Compound	Space group	Functional	Result
La4VOSe6	P63mc	DFT (r2SCAN)	La–O nearest-neighbor distance 2.37 Å; V–Se nearest-neighbor distance 2.68 Å; La–Se nearest-neighbor distance 2.97 Å
Zr6CuAg	I4/mmm	DFT (r2SCAN)	Zr–Ag nearest-neighbor distance 2.94 Å; Zr–Cu nearest-neighbor distance 2.94 Å; shortest Zr–Zr distance 3.17 Å
C8H14CaN4O8S2	P-1	r2SCAN+rVV10	Ca–O nearest-neighbor distance 2.33 Å
K3CeBi3Se8	R-3m	r2SCAN+rVV10	Ce–Se nearest-neighbor distance 2.87 Å; Bi–Se nearest-neighbor distance 2.94 Å; K–Se nearest-neighbor distance 3.28 Å
CrFe6Al5	Cmmm	DFT (r2SCAN)	Fe–Al nearest-neighbor distance 2.50 Å; Cr–Fe nearest-neighbor distance 2.53 Å
Sr2AcCoO5	I4/mcm	r2SCAN+U	Co–O nearest-neighbor distance 1.84 Å; Sr–O nearest-neighbor distance 2.44 Å; Ac–O nearest-neighbor distance 2.83 Å
Y4AsSe3	Pm-3m	DFT (r2SCAN)	Y–As nearest-neighbor distance 2.89 Å; Y–Se nearest-neighbor distance 2.89 Å
Cu2InSeS2	Cc	DFT (r2SCAN)	Cu–S nearest-neighbor distance 2.25 Å; Cu–Se nearest-neighbor distance 2.38 Å; In–S nearest-neighbor distance 2.47 Å
Ca5Cu3	I4/mcm	DFT (r2SCAN)	shortest Cu–Cu distance 2.41 Å; Ca–Cu nearest-neighbor distance 3.07 Å
Ti11Zn9Ga4	Cmmm	DFT (r2SCAN)	Zn–Ga nearest-neighbor distance 2.55 Å; shortest Ti–Ti distance 2.73 Å; Ti–Ga nearest-neighbor distance 2.77 Å; Ti–Zn nearest-neighbor distance 2.77 Å
KCo2RhCl8	R-3	r2SCAN+U+rVV10	Co–Cl nearest-neighbor distance 2.20 Å; Rh–Cl nearest-neighbor distance 2.35 Å; K–Cl nearest-neighbor distance 3.51 Å
NiPdVSe4	Imma	DFT (r2SCAN)	Pd–Se nearest-neighbor distance 2.43 Å; Ni–Se nearest-neighbor distance 2.44 Å; V–Se nearest-neighbor distance 2.50 Å